1. initially bare Si0.5Ge0.5(100), with buckled dimers (p(2×2)), after adsorbing 1.6 HF per nm², surface area of 1.23 nm² per cell: r2SCAN+rVV10 (remark: from a provisional projection; one random arrangement of the alloy) mean ICOHP before surface modification of the Si–Ge and Si–Si backbonds that stay unbroken (surface Si that binds 1 of the added F atoms) -5.57 eV, mean ICOHP of the unbroken Si–Ge and Si–Si backbonds after surface modification (surface Si bound to 1 of the added F atoms) -5.14 eV